Computed values

Calculations on La15YMo8O48 [Cm] with HSE06 hybrid DFT yield a magnetic moment of 0.00 Bohr magnetons per atom.
With r2SCAN meta-GGA, we obtain for trigonal Ba3O9Sc2W(01-11) surface [No. 164] (remark: from the mean of two faces 2.1 eV apart; about 1.2 eV more on a face of like energy) an electron affinity (semilocal DFT) of 1.99 eV and a semilocal ionization energy of 4.90 eV.
With r2SCAN+rVV10, we obtain for a neutral Se vacancy in CdSc2Se4 [Fd-3m] a total magnetic moment change ΔM upon vacancy formation of 0.00 μB.
With the study of a defect in HSE06 (with r2SCAN+rVV10's lattice and size correction), we obtain for an As_Te center in monoclinic F10O2Te2Xe [No. 14] a donor level below the CBM (HSE06) of 4.51 eV, a HSE06 defect acceptor level above the VBM of 1.85 eV and a HSE06 ionization energy of the deepest defect level, measured from the nearer band edge of 1.85 eV.
Calculations on orthorhombic AlFeZr [No. 38] with r2SCAN meta-GGA yield a bulk elastic modulus of 123 GPa.
Calculations on monoclinic Ag2HgSSe3Sn [No. 8] with HSE06 hybrid DFT yield a calculated energy band gap of 0.60 eV.
With r2SCAN meta-GGA, we obtain for Al2Te3 [Cc] a formation energy from the elements of -0.55 eV atom⁻¹. When Al2Te3 (phase not stated) is measured, the formation enthalpy is -78 kcal/mol (298 K, combustion microbomb calorimetry).
Calculations on monoclinic Bi5GaZn2(20-1) surface [No. 8] with r2SCAN+rVV10 (remark: perhaps lowered by a distortion) yield a surface energy γ of 0.46 J/m2.
Calculations on monoclinic Fe2O16P5 [No. 13] with r2SCAN meta-GGA yield a bulk elastic modulus of 43 GPa.
Calculations on monoclinic Cu2SSe3SiZn(010) surface [No. 8] with r2SCAN meta-GGA (remark: on (010), C next to Cu, H to Cu and Se) yield a dissociation barrier of adsorbed CH4 (r2SCAN) of 1.78 eV, a r2SCAN CH4(g) dissociative chemisorption barrier of 1.675 eV and a r2SCAN transition-state energy for CH4 dissociation of 1.67 eV.
Calculations on cubic CuNi3O [No. 221] with r2SCAN meta-GGA yield a modulus of rigidity (G) of 61 GPa and a modulus of elasticity of 165 GPa.
With r2SCAN meta-GGA, we obtain for orthorhombic CoDySi2 [No. 63] a formation energy from the elements of -0.76 eV atom⁻¹.
With r2SCAN meta-GGA, we obtain for cubic Gd3Te4 [No. 220] (remark: the magnetic order is undecided) a magnetic moment of 0.00 Bohr magnetons per atom.
With r2SCAN meta-GGA, we obtain for monoclinic Ga5Ti6V(001) surface [No. 10] a WF of 4.48 eV.
With r2SCAN meta-GGA, we obtain for monoclinic BMnSi [No. 11] a formation energy from the elements of -0.22 eV atom⁻¹.
Calculations on a Vac_N (q = 0) center in rhombohedral N2YZr [No. 166] with r2SCAN with the RPA's correction yield a formation energy of a neutral vacancy of the highest-electronegativity element, including the random phase approximation correction of 4.08 eV.